DFT results

| Compound | Space group | System | Functional | Shear modulus G [GPa] | Young's modulus E [GPa] |
|---|---|---|---|---|---|
| HgY2S4 | I-4m2, no. 119 | - | r2SCAN+rVV10 | 25 | 68 |
| CrGaFe2O6 | Cm, no. 8 | - | DFT-r2SCAN | 69 | 184 |
| Al4FeNaO8 | P2/m, no. 10 | - | r2SCAN+U | 95 | 244 |
| SnY | Cmcm, no. 63 | - | DFT-r2SCAN | 37 | 95 |
| Co4SbTe3 | P63/mmc, no. 194 | non-spin-polarized | DFT-r2SCAN | 62.1 | 160 |
| MgZr2O5 | C2/m | - | DFT-r2SCAN | 78 | 198 |
| VGaFe2O6 | P1, no. 1 | - | r2SCAN+U | 66 | 174 |
| merenskyite (palladium ditelluride) | - | - | DFT-PBEsol | 30 | 79 |
| CaNiO2 | Fd-3m | - | r2SCAN+U | 87 | 220 |
| HgBeTe2 | Pna21 | - | r2SCAN+rVV10 | 24 | 63 |
| NbMn2Si | Fm-3m, no. 225 | - | r2SCAN+rVV10 | 124 | 320 |
| CoMg | P4/mmm, no. 123 | - | DFT-r2SCAN | 51 | 125 |
| yttrium orthoarsenate | Cmcm, no. 63 | - | DFT-r2SCAN | 35 | 89 |
| Mo2AlMnCoLi3O8 | C222, no. 21 | - | r2SCAN+U | 88 | 222 |
| Nb3B | Cmcm, no. 63 | - | DFT-r2SCAN | 59.8 | 163 |
| Fe3MnMo4Si4 | Pm, no. 6 | - | DFT-r2SCAN | 103 | 265 |
| SnTi11N11 | P4/mmm, no. 123 | - | DFT-r2SCAN | 105 | 270 |
| Be2MnZrB2 | P-3m1, no. 164 | - | DFT-r2SCAN | 123 | 298 |
| GdMoO5 | P21/c | - | DFT-r2SCAN | 29 | 77 |
| ferric telluride | C2/m, no. 12 | - | r2SCAN+rVV10 | 25 | 64 |
| CoPt3 | Pm-3m | - | DFT-r2SCAN | 97 | 257 |
| GaMo2NbB4 | Pmmm, no. 47 | - | DFT-r2SCAN | 113 | 297 |
| MoGa2As4 | P-6m2 | - | DFT (LDA) | 45 | 116 |
| CoScB4 | Pbam, no. 55 | - | DFT-r2SCAN | 185 | 441 |